DFT results

When the reaction MoCl5 → MoCl4* + Cl* at a full inhibitor layer of pinacolborane (bound by HBpin → BC6H12O2* + ½ H2; 2.6 per nm²), less one molecule per cell, on bare Mo(110) slab (lateral cell area 1.54 nm², under 10 Pa of gas) is calculated with transition-state theory on optB88-vdW//r²SCAN+rVV10 (remark: not checked against measurements; an upper limit; its electronic state is in doubt; other bonds change too; with estimated vibrations), the log10 of the net rate per site in s⁻¹, ignoring competing reactions (250 °C) is 4.1, the log10 of the net rate per site in s⁻¹, ignoring competing reactions (400 °C) is 4.1 and the log10 of the net rate per site in s⁻¹, ignoring competing reactions (550 °C) is 4.0. We ran HSE06-D3(BJ)//r²SCAN+rVV10 on the reaction Hf(NMe2)4 → Hf(NMe2)3* + NMe2* (Hf(NMe2)4 = tetrakis(dimethylamido)hafnium) at a full inhibitor layer of (dimethylamino)trimethylsilane (bound by SiMe3(NMe2) + H* → SiC3H9* + C2H7N; 2.8 per nm²) on (0001) facet of wurtzite-type ZnO bearing 5.6 bridging hydroxyl (OH) groups per square nanometer (cell footprint 1.44 nm²) (remark: not checked against measurements; an unconfirmed saddle; the polar slab has an unscreened field) and found that its transition-state energy (relative to the separated reactants) is 1.84 eV, its activation barrier (from the adsorbed state) is 2.46 eV and its shift of the transition-state energy by the inhibitor (inhibited less uninhibited surface, each at its best site) is 4.91 eV. We ran transition-state theory on optB88-vdW//r²SCAN+rVV10 on tetraisopropoxohafnium adsorbed on bare Co(0001) slab (cell footprint 1.47 nm²) (remark: not checked against measurements) and found that its Arrhenius activation energy of molecular desorption (250 °C) is 2.20 eV, its log10 of the rate constant of molecular desorption in s⁻¹ (150 °C) is -4.5, its log10 of the rate constant of molecular desorption in s⁻¹ (250 °C) is 0.5, its log10 of the rate constant of molecular desorption in s⁻¹ (350 °C) is 3.9 and its log10 of the rate constant of molecular desorption in s⁻¹ (450 °C) is 6.3. We ran optB88-vdW//r²SCAN+rVV10 on the reaction [C8H17O3P]H* + MoO2Cl2 → [C8H17O3P]MoO2Cl* + HCl at a full inhibitor layer of octylphosphonic acid (bound by OctPO3H2 + NH2* → PC8H18O3* + NH3; 4.3 per nm²), less one molecule per cell, on amorphous Si₃N₄ with 4.3 NH₂ and 4.3 NH per 100 Å² of surface (cell footprint 1.16 nm²) (remark: not checked against measurements; an unconfirmed saddle; its edge-sharing tetrahedra may be unusually reactive; one patch of a glass that a learned potential made; the reference layer relaxed to a lower form; the slab has a lower form) and found that its transition-state energy (relative to the separated reactants) is -0.06 eV and its activation barrier (from the adsorbed state) is 0.60 eV. When the reaction Ni(dmap)2 → Ni(dmap)* + dmap* (Ni(dmap)2 = bis(1-dimethylamino-2-propoxo)nickel) on bare Ru(0001) slab (lateral cell area 1.57 nm², under 10 Pa of gas) is calculated with transition-state theory on r²SCAN+rVV10 (remark: this method missed its lab check on sticking probabilities; the adsorbed molecule has a nearly broken bond; the saddle may be that of another motion), the log10 of the prefactor of the reaction from the adsorbed state in s⁻¹ (250 °C) is 13.4 and the log10 of the rate constant of the reaction from the adsorbed state in s⁻¹ (250 °C) is 10.9. We ran transition-state theory on ωB97M-V//r²SCAN+rVV10 on the reaction Hf(NMe2)4 → HfC8H24N4(H)* (in which the surface's O-H bond parts, with what it took from the surface in brackets; Hf(NMe2)4 = tetrakis(dimethylamido)hafnium) at a full inhibitor layer of 1-octanethiol (bound by OctSH + OH* → C8H17S* + H2O; 4.2 per nm²) on amorphous HfO2 with 6.7 OH per nm² (1.19 nm² cell, gas at 10 Pa) (remark: not checked against measurements; from a constrained structure, not a true saddle; one patch of a glass that a learned potential made; the final products' energy is unknown; with estimated vibrations) and found that its log10 of the net rate per site in s⁻¹, ignoring competing reactions (150 °C) is -40.0, its log10 of the net rate per site in s⁻¹, ignoring competing reactions (250 °C) is -33.4 and its log10 of the net rate per site in s⁻¹, ignoring competing reactions (350 °C) is -28.9. When triisobutylaluminium adsorbed on a full inhibitor layer of aniline (bound by aniline → C6H6N* + ½ H2; 2.7 per nm²) on bare W(110) slab (lateral cell area 1.48 nm², under 10 Pa of gas) is calculated with transition-state theory on r²SCAN+rVV10 (remark: not checked against measurements; with estimated vibrations), the log10 of the equilibrium fractional coverage by the intact molecule, ignoring reactions (250 °C) is -1.6. We ran optB88-vdW//r²SCAN+rVV10 on the reaction O-H* + Ni(dmap)2 → O-Ni(dmap)* + Hdmap (Ni(dmap)2 = bis(1-dimethylamino-2-propoxo)nickel) at a full inhibitor layer of (dimethylamino)trimethylsilane (bound by SiMe3(NMe2) + H* → SiC3H9* + C2H7N; 0.7 per nm²) on model SiOCH: methylated a-SiO₂, 2.8 Si-CH₃ nm⁻², 1.4 OH nm⁻² (cell footprint 1.45 nm²) (remark: not checked against measurements; an unconfirmed saddle; one patch of a glass that a learned potential made; the slab may have a lower form) and found that its transition-state energy (relative to the separated reactants) is 0.00 eV, its activation barrier (from the adsorbed state) is 1.20 eV and its shift of the transition-state energy by the inhibitor (inhibited less uninhibited surface, each at its best site) is 0.76 eV. We ran optB88-vdW//r²SCAN+rVV10 on H2O adsorbed on a full inhibitor layer of butylphosphonic acid (bound by BuPO3H2 → PC4H10O3* + ½ H2; 5.2 per nm²) on bare TaN(100) (cubic, distorted) (cell footprint 1.54 nm²) (remark: r2SCAN+rVV10 missed its lab check on layers' densities and losses; the ideal slab's distortion is peculiar to this cell; the reference surface relaxed to a lower form) and found that its molecular adsorption energy (negative if bound) is -0.14 eV. We ran optB88-vdW//r²SCAN+rVV10 on an inhibitor layer of CF3C2H4SH (bound by CF3C2H4SH → C3H4SF3* + ½ H2) on bare TiN(100) (1.78 nm² cell) (remark: r2SCAN+rVV10 missed its lab check on layers' densities and losses) and found that its reaction energy per added molecule (from 0 to 0.6 per nm²) is -1.58 eV. When the reaction [C4H9S]* + Hf(NMe2)4 → NMe2* + [C4H9S]Hf(NMe2)3 (Hf(NMe2)4 = tetrakis(dimethylamido)hafnium) at a full inhibitor layer of butanethiol (bound by BuSH → C4H9S* + ½ H2; 7.0 per nm²) on bare Rh(111) slab (lateral cell area 0.99 nm², under 10 Pa of gas) is calculated with transition-state theory on r²SCAN+rVV10 (remark: not checked against measurements; a surface atom is drawn up, over an unknown barrier; an inhibitor lifts off the surface, over an unknown barrier; from a constrained structure, not a true saddle; r2SCAN+rVV10's magnetism here may be an artefact; the final products' energy is unknown; with estimated vibrations), the log10 of the net rate per site in s⁻¹, ignoring competing reactions (150 °C) is -45.5, the log10 of the net rate per site in s⁻¹, ignoring competing reactions (250 °C) is -38.1 and the log10 of the net rate per site in s⁻¹, ignoring competing reactions (350 °C) is -33.1. When HfCl4 adsorbed on a full inhibitor layer of p-toluidine (bound by toluidine → C7H8N* + ½ H2; 4.0 per nm²), less one molecule per cell, on bare Cu(111) slab (lateral cell area 1.48 nm², under 10 Pa of gas) is calculated with transition-state theory on optB88-vdW//r²SCAN+rVV10 (remark: not checked against measurements; it binds more strongly between the inhibitors; with estimated vibrations), the log10 of the equilibrium fractional coverage by the intact molecule, ignoring reactions (250 °C) is -7.2. We ran transition-state theory on rev-vdW-DF2//r²SCAN+rVV10 on the reaction [C5H7O2]* + Ru(tmm)(CO)3 → [C5H7O2]Ru(tmm)(CO)2* + CO (Ru(tmm)(CO)3 = tricarbonyl(trimethylenemethane)ruthenium) at a full inhibitor layer of acetylacetone (enol) (bound by Hacac + OH* → C5H7O2* + H2O; 2.5 per nm²), less one molecule per cell, on OH-terminated disordered RuO₂ layer on Ru(0001) at 3.8 OH/nm², modelling native ruthenium oxide (lateral cell area 1.57 nm², under 10 Pa of gas) (remark: not checked against measurements; a structure isn't fully relaxed; an upper limit; from a constrained structure, not a true saddle; its electronic state is in doubt; one patch of a glass that a learned potential made; the final products' energy is unknown; the true top may be higher; with estimated vibrations) and found that its log10 of the net rate per site in s⁻¹, ignoring competing reactions (150 °C) is -24.8, its log10 of the net rate per site in s⁻¹, ignoring competing reactions (250 °C) is -20.3 and its log10 of the net rate per site in s⁻¹, ignoring competing reactions (350 °C) is -17.2. When the reaction C6H11* + H2 → C6H12 + H* at a full inhibitor layer of 3-hexyne (bound by hexyne + H* → C6H11*; 2.7 per nm²) on amorphous MoO3 with 4.1 OH per nm² (a model of molybdenum's native oxide) (1.46 nm² cell) is calculated with optB88-vdW//r²SCAN+rVV10 (remark: r2SCAN+rVV10 missed its lab check on layers' densities and losses; one patch of a glass that a learned potential made), the activation barrier (from the adsorbed state) is 1.72 eV, the transition-state energy (relative to the separated reactants) is 1.57 eV and the reaction energy (from the separated reactants to the separated products) is 0.18 eV. We ran r²SCAN+rVV10 on the reaction C4H12NSi* → CH3* + C3H9NSi* at a full inhibitor layer of (dimethylamino)trimethylsilane (bound by SiMe3(NMe2) → SiC4H12N* + CH3*; 1.1 per nm²) on pristine W-terminated WC(0001) surface (cell footprint 0.88 nm²) (remark: this method missed its lab check on layers' densities and losses) and found that its activation barrier is 0.99 eV. We ran transition-state theory on HSE06-D3(BJ)//r²SCAN+rVV10 on the reaction O-H* + InMe3 → O-InMe2* + CH4 (InMe3 = trimethylindium) at a full inhibitor layer of aniline (bound by aniline + OH* → C6H6N* + H2O; 4.5 per nm²) on a-Al₂O₃ (7.2 OH/nm²) (lateral cell area 1.11 nm², under 10 Pa of gas) (remark: not checked against measurements; one patch of a glass that a learned potential made; the slab has a lower form; with estimated vibrations) and found that its Arrhenius activation energy of the reaction from the adsorbed state (250 °C) is 1.49 eV, its log10 of the rate constant of the reaction from the adsorbed state in s⁻¹ (250 °C) is -5.3, its log10 of the reverse rate constant in s⁻¹ (250 °C) is 3.2 and its log10 of the reaction probability per collision (250 °C) is -17.6. When the reaction C2H5O* → C2H4 + OH* at a full inhibitor layer of ethanol (bound by EtOH + OH* → C2H5O* + H2O; 5.7 per nm²) on OH-terminated wz-CoO(0001), 5.7 bridge-bonded OH per nm², a model for cobalt's native oxide (cell footprint 1.40 nm²) is calculated with optB88-vdW//r²SCAN+rVV10 (remark: r2SCAN+rVV10 missed its lab check on layers' densities and losses; the initial surface has a lower form; the reference surface relaxed to a lower form; this method nearly closes the oxide's gap), the activation barrier is 1.94 eV, the reaction energy (to the adsorbed products) is 0.17 eV and the reaction energy (to the separated products) is 0.97 eV. When the reaction MoO2(acac)* + H2 → MoHO(OH)(acac)* on amorphous Ta₂O₅ carrying chemisorbed O-MoO₂(acac)* (from MoO₂(acac)2 + O-H*, Hacac eliminated), 4.7 OH per nm² (lateral cell area 1.27 nm², under 10 Pa of gas) is calculated with transition-state theory on r²SCAN+rVV10 (remark: not checked against measurements; one patch of a glass that a learned potential made; the precursor's own reaction is doubtful; the reference surface relaxed to a lower form; the slab has a lower form; with estimated vibrations), the log10 of the prefactor of the reaction from the adsorbed state in s⁻¹ (250 °C) is 11.2 and the log10 of the rate constant of the reaction from the adsorbed state in s⁻¹ (250 °C) is -4.0. When SiCl4 adsorbed on Ge(100)-(2×1), with one H on each dimer atom (1.28 nm² cell) is calculated with transition-state theory on HSE06-D3(BJ)//r²SCAN+rVV10 (remark: not checked against measurements), the log10 of the rate constant of molecular desorption in s⁻¹ (150 °C) is 11.0, the log10 of the rate constant of molecular desorption in s⁻¹ (250 °C) is 11.9, the log10 of the rate constant of molecular desorption in s⁻¹ (350 °C) is 12.5 and the log10 of the rate constant of molecular desorption in s⁻¹ (450 °C) is 12.9. When tetrakis(dimethylamido)hafnium adsorbed on hexagonal-phase La₂O₃(0001) hydroxylated to 10.0 OH groups/nm² (lateral cell area 1.20 nm², under 10 Pa of gas) is calculated with transition-state theory on rev-vdW-DF2//r²SCAN+rVV10 (remark: not checked against measurements; includes a rearrangement of the surface; the slab has a lower form; the surface has many forms, and lower ones may exist), the log10 of the equilibrium fractional coverage by the intact molecule, ignoring reactions (250 °C) is -7.7. When the reaction O-H* + MoOCl4 → O-MoOCl3* + HCl on Si₀.₅Ge₀.₅(100) with OH on each dimer's Si and H on its Ge, on alternate sides of the row (cell footprint 1.22 nm²) is calculated with rev-vdW-DF2//r²SCAN+rVV10 (remark: r2SCAN+rVV10 missed its lab check on barriers; one random arrangement of the alloy), the transition-state energy (relative to the separated reactants) is -0.86 eV. When bis(ethylcyclopentadienyl)ruthenium adsorbed on a full inhibitor layer of (dimethylamino)trimethylsilane (bound by SiMe3(NMe2) → SiC5H14N* + ½ H2; 0.9 per nm²) on bare NiSi(010), in the setting Pnma, whose b is the shortest axis (1.13 nm² cell, gas at 10 Pa) is calculated with transition-state theory on r²SCAN+rVV10 (remark: not checked against measurements; the slab has a lower form; with estimated vibrations), the log10 of the equilibrium fractional coverage by the intact molecule, ignoring reactions (250 °C) is -4.0.